Calculated properties

clean α-Al2O3(0001) surface, surface Al atom (bonded to 3 O, and to O of the adsorbate; 0.3 Å above the adsorbate-free surface's top heavy atom) beside intact adsorbed MoOCl4, coverage 0.73 × 10¹⁴ cm⁻² by HSE06 ΔSCF on r2SCAN+rVV10 geometries (remark: its lab check passed, but had no case like this; partly dissociated, with a bond stretched by over 18%; a bond of the surface opens) -> binding energy offset of the aluminum 2p3/2 photoemission peak from the substrate's own peak 0.22 eV